Computed values

Crystal & Symmetry & Case & Functional & Remark & Result \\
\hline
alpha-alumina & No. 167 & Ge substitutional on Al, charge -1 & r2SCAN meta-GGA & - & Bader charge of O (mean over 3 atoms 2.1 Å from the defect's centre) -1.61 e; Bader charge of O (mean over 3 atoms 2.3 Å from the defect's centre) -1.63 e; Bader charge of Al (one atom 2.8 Å from the defect's centre) 2.53 e; Bader charge of Al (mean over 3 atoms 2.9 Å from the defect's centre) 2.52 e; Bader charge of Al (mean over 3 atoms 3.1 Å from the defect's centre) 2.52 e; Bader charge of O (mean over 2 atoms 3.2 Å from the defect's centre) -1.68 e \\
Ca in place of Al at the 180° domain wall on (11-20) in wurtzite AlN & - & the armchair inversion boundary, charge -1, one defect per 107 Å² of wall, wall moving held flat & LDA on r2SCAN+rVV10 geometries & not checked against measurements; uncorrected for its images' field, which can attract the wall & barrier for the wall to step through the defect (easier direction) 1.742 eV; barrier for the wall to step through the defect (harder direction) 1.742 eV; highest overall climb for the wall to pass the defect (easier direction) 2.076 eV; highest overall climb for the wall to pass the defect (harder direction) 2.076 eV \\
reaction [WO₂(C₆H₄O₂)(OH)(H₂O)]⁻(aq) ⇌ [WO₃(C₆H₄O₂)(H₂O)]²⁻(aq) + H⁺(aq) & - & ligand, in any protonation state: catecholate & ωB97M-V/C-PCM//B3LYP-D4 with no outer waters and a literature proton hydration energy & the same calculation in ωB97M-V/SMD missed its lab check & pKa at 25 °C 14.9 \\
bare CoSi2(111), ending in a Si-Co-Si trilayer & - & surface Si atom (bonded to 3 Co and 2 Si, and to N of the adsorbate; level with the adsorbate-free surface's top heavy atom; one of 2 alike) beside intact adsorbed SiH2(NMe2)2, coverage 0.91 per nm² & PBEsol ΔSCF on r2SCAN+rVV10 geometries & its lab check passed, but had no case like this; partly dissociated, with a bond stretched by over 18% & core-level Si 2p3/2 binding energy (from the Fermi level, calibrated to one measured line) 99.63 eV; core-level Si 2p3/2 binding-energy shift (relative to the substrate's own line) 0.05 eV \\
wurtzite-structure AlN containing 8.33 at.% zinc and 8.33 at.% silicon relative to total cations & - & (0001) film at 0% biaxial strain, one quasi-random Al40Zn4Si4N48 cell & DFT-LDA & the same calculation in HSE06 missed its lab check & calculated band gap (counting any defect levels) 3.44 eV \\
diamond cubic silicon & No. 227 & interstitial Ge, net spin 1 μB at charge +1 and 0 μB at charge 0, in a metastable form at charge +1 & DD-r2SCAN & one charge is never the lowest (negative U); one vibration describes it poorly; such values missed their lab check & Huang Rhys factor (charge +1, from the geometry of charge 0) 25; effective phonon energy (charge +1, along the +1/0 configuration coordinate) 11 meV; Huang Rhys factor (charge 0, from the geometry of charge +1) 23; effective phonon energy (charge 0, along the +1/0 configuration coordinate) 14 meV; emission width at 0 K (electron capture at charge +1) 0.12 eV \\
gas-phase dissociation GeHMeCl2 → GeMeCl2 + H & - & - & r2SCAN-D4//ωB97X-D3(BJ) & not checked against measurements & bond dissociation energy at 0 K 3.26 eV \\
bare Cu(111) slab & - & reaction Hf(NMe2)4 → C8H23HfN4* + H* (by C-H scission; Hf(NMe2)4 = tetrakis(dimethylamido)hafnium) at a full inhibitor layer of CF3COOH (bound by CF3COOH → C2O2F3* + ½ H2; 6.1 per nm²), 1.48 nm² cell & optB88-vdW//r2SCAN+rVV10 & not checked against measurements; a higher saddle may lie on the way; a surface atom is drawn up, over an unknown barrier; an unconfirmed saddle; the inhibitors move aside, over an unknown barrier & transition-state energy (relative to the separated reactants) 1.71 eV \\